Computed values

| formula | system | functional | remark | E_seg at the most stable site (reference: most stable site in bulk Rh, negative = bound) [eV] |
|---|---|---|---|---|
| O-decorated Σ9 (221)[1-10] symmetric tilt grain boundary in fcc Rh | 1.15 solute atoms per nm² | PBEsol | the same calculation in r2SCAN missed its lab check | -1.23 |